Ni substituting for Sc in scheelite-type ScVO4 [I41/a] (1 in 10) was studied in r2SCAN+rVV10, where its energy of substitution equals 9.4 eV. Within TM, W on the Ta site (next to 6 N) in Ta2Nb4CN5 [Pmm2] (1 out of 8) (remark: doubtful: it includes the strain energy of another functional's geometry) is found to have an energy of substitution of 1.4 eV. Within GGA-PBEsol, Ba on the Ca site in CaNiAsN [P4/nmm] (1 out of 8) is found to have an energy of substitution of 0.8 eV. P on the S site (site 1 of 2) in chromium disulfide [R3m] (1 out of 32) was studied in HSE06+D3(BJ) (remark: doubtful: it includes the strain energy of another functional's geometry), where its energy of substitution equals 1.8 eV. Si on the Al site (next to 6 Al, 3 Co, 2 Rh and 3 Ru) in RuRhCoAl3 [P3m1] (1 out of 18) was studied in PET-OMat-S (machine-learned potential), where its energy of substitution equals 0.0 eV. Sc on the Ta site (site 1 of 3) in Hf3Ta4NbC8 [P2/m] (1 out of 8) was studied in r²SCAN, where its energy of substitution equals -0.5 eV. Within DFT-LDA, Al on the Zn site in MgZnS2 [Pmn2_1] (1 out of 16) (remark: doubtful: it includes the strain energy of another functional's geometry) is found to have an energy of substitution of 1.1 eV. Within MS1, N substituting for C (next to 4 Si) in SnSi5C6 [C222] (1 in 12) (remark: doubtful: it includes the strain energy of another functional's geometry) is found to have an energy of substitution of 0.0 eV. Al on the Hg site (site 1 of 2) in Cd4Hg2SSe5 [R3] (1 out of 4) was studied in PET-OMAD-S (machine-learned potential), where its energy of substitution equals -1.1 eV. Sb on the Pb site (next to 2 S and 4 Se) in Pb5SSe4 [I4/m] (1 out of 15) was studied in DFT-LDA (remark: doubtful: it includes the strain energy of another functional's geometry), where its energy of substitution equals 1.1 eV. Mg on the Y site in orthorhombic YTiO3 (1 out of 8) was studied in HSE (remark: doubtful: it includes the strain energy of another functional's geometry), where its energy of substitution equals 2.8 eV. Sb substituting for Si in MgPtSi [Pnma] (1 in 16) was studied in PET-OMat-S (machine-learned potential), where its energy of substitution equals 0.8 eV. Zn on the Hg site in Cd2Hg2SeTe3 [P-4m2] (1 out of 8) was studied in HSE (remark: doubtful: it includes the strain energy of another functional's geometry), where its energy of substitution equals -0.6 eV. Ag on the Mg site in magnesium tetraboride [Pnma] (1 out of 8) was studied in r²SCAN, where its energy of substitution equals 2.4 eV. Within MACE-MPA-0+D3(BJ) (machine-learned potential), Au on the Pd site (6-fold site) in MgPd3O6 [Cmmm] (1 out of 12) is found to have an energy of substitution of 1.6 eV. Within BEEF-vdW, Ag on the Ni site in Ni2AuSn4 [R-3m] (1 out of 8) is found to have an energy of substitution of 0.9 eV.